DFT results

| Crystal | Symmetry | System | Method | Result |
|---|---|---|---|---|
| La5FeAg2 | Pbam | (010) surface, 6.1 Å film | PBEsol+DMFT | largest lasting moment of a d shell in the paramagnet 0.092 μB; largest instantaneous moment of a d shell 1.709 μB; mass enhancement of the quasiparticles 1.021 |
| monoclinic Cu2CdIn2Se5 | No. 8 | - | r²SCAN | volume 25.4 Å³ per atom |